1. N2H4* → NH2NH* + H* on Mo(110) precovered with 12.5 NH/nm², surface cell area 1.12 nm²: harmonic transition-state theory on RPBE//rev-vdW-DF2 (remark: the barrier may be too high, as the path starts above the reactants' lowest state; the reactant is unbound in this method, so this means little) log10 of the forward rate constant in s⁻¹ at 200 °C 0.0, log10 of the forward rate constant in s⁻¹ at 300 °C 2.0, log10 of the forward rate constant in s⁻¹ at 400 °C 3.5
2. bare Mo(110) versus amorphous Si3N4 with 4.3 NH2 and 4.3 NH per nm², initial uptake of Mo(C6H6)2 after the inhibitor acetylacetone (enol) (100 Pa; a full layer wherever it stays), precursor at 10 Pa: transition-state theory on optB88-vdW//r2SCAN+rVV10 (no better than guessing on published processes) (remark: r2SCAN+rVV10 missed its lab check on sticking probabilities; first steps on ideal surfaces, not a film's selectivity; one patch of a glass that a learned potential made; the slab has a lower form; this approach missed its lab check on selectivity; uptake on Mo(110) is rough; uptake on Si3N4 may be too low) log10 of the ratio of the uptake rate on Mo(110) to that on Si3N4 at 150 °C -6.9, log10 of the ratio of the uptake rate on Mo(110) to that on Si3N4 at 250 °C -4.9, log10 of the ratio of the uptake rate on Mo(110) to that on Si3N4 at 350 °C -3.6
3. wurtzite AlN alloyed with Zn and Si at 16.7% and 16.7% of the cation sites, respectively, zero stress, one Al32Zn8Si8N48 SQS supercell, best unconstrained minimum-energy path found for switching 48 f.u.: r2SCAN+rVV10 average volume per cation in the transition-state structure 21.13 Å³, c/a ratio at the transition state 1.633, calculated energy band gap (at the transition state) 2.77 eV
4. glassy InGaZnO4, O atom (bonded to 1 In, 1 Ga and 1 Zn; 2.55 Å from the defect) at interstitial H (charge -1; as H on metal; nearest metals Ga at 1.5 Å, Zn at 2.3 Å, Ga at 2.5 Å, Ga at 2.9 Å and Zn at 3.0 Å): LAK on r2SCAN geometries (remark: such values missed their lab check; a learned potential made the glass; the structure isn't a minimum in HSE06; usually not the lowest form at this charge) ¹⁷O quadrupolar coupling constant C_Q 4.70 MHz
5. gaseous IrMeCl2, name: dichloro(methyl)iridium: CCSD(T)//ωB97X-D3(BJ) (remark: not checked against measurements) vertical ionization energy 9.43 eV, vertical electron affinity EA_v 2.60 eV, electron affinity E(optimized neutral) − E(optimized anion) 2.80 eV, vertical detachment energy of the anion 2.95 eV
6. amorphous mixed oxide of indium, gallium and zinc in the atomic proportions 1:2:1, O atom (bonded to 2 Ga and 1 Zn at 1.80 to 2.02 Å), pristine, quenched model 3: r²SCAN (remark: such values missed their lab check; a learned potential made the glass) ¹⁷O quadrupolar coupling constant C_Q 4.96 MHz, EFG asymmetry parameter η 0.48
7. 4H-SiC, Si interstitial (Si_i), lowest-energy configuration for each charge state: r²SCAN (remark: not checked against measurements) P_min (q = 0), lowest principal value of the elastic dipole tensor Pij (P > 0 for expansion) 8.8 eV, median of the three elastic dipole tensor eigenvalues for the defect with charge 0 (positive when the crystal tends to expand) 17.6 eV, largest principal value of the elastic dipole tensor in charge state 0 (positive for lattice expansion) 38.7 eV
8. gaseous MoCp2Br2⁻, doublet, in loosely held pieces, anion of: dibromobis(cyclopentadienyl)molybdenum: PBE0-D3(BJ)//ωB97X-D3(BJ) ΔE_elec (quartet − doublet) 0.44 eV
9. HCl on W(110) precovered with 0.5 ML O in threefold hollow sites, (2×1) cell, coverage 0.88 per nm², reacted: split into Cl (on W) and H (on W), 1 Cl-H bond opened: rev-vdW-DF2 (remark: not checked against measurements; other products may be lower) reactive adsorption energy relative to the gas-phase molecule (negative = exothermic) -1.97 eV
10. breakup of free Ga(SiH3)3⁺ into the SiH3⁺ fragment ion and its neutral partner Ga(SiH3)2: ωB97M-V//ωB97X-D3(BJ) (remark: not checked against measurements) ΔE_diss(0 K) 2.61 eV
11. RhO(acac)/Rh(111) adsorption system, acac: acetylacetonate: optB88-vdW//rev-vdW-DF2 (remark: the same calculation in rev-vdW-DF2 missed its lab check) energy of formation from Rh(s), CH4(g), H2O(g) and H2(g) 5.11 eV
12. amorphous In-Ga-Zn oxide (In:Ga:Zn = 1:3:2), In atom (bonded to 5 O; 3.42 Å from the defect) at an O vacancy (charge 0; the missing O was bonded to 1 In, 1 Ga and 1 Zn; nearest metals Ga at 1.4 Å, Zn at 1.6 Å, In at 2.4 Å, Ga at 3.1 Å and In at 3.4 Å): LAK on r2SCAN geometries (remark: such values missed their lab check, which had only other elements; a learned potential made the glass) C_Q(¹¹⁵In) -264 MHz